DFT results

carborundum in P6₃mc, hexagonal, S_C at the C core of the vacancy-type Frank partial dislocation, 4H polytype, Burgers vector 1/4[0001], line along ⟨11-20⟩, fault plane (0001), lowest core structure found, one defect per 12.3 Å of line; HSE06 on r2SCAN geometries (remark: not checked against measurements); most stable charge state at the dislocation core with the Fermi level at mid-gap 1 e; most stable charge state in the bulk with the Fermi level at mid-gap 2 e; (+2/+1) transition level above the bulk valence band maximum for the defect at the dislocation core 1.19 eV; (+1/0) transition level above the bulk valence band maximum for the defect at the dislocation core 2.02 eV; ε(+2/+1) − E_VBM in the bulk 2.59 eV; ε(+1/0) − E_VBM in the bulk 2.79 eV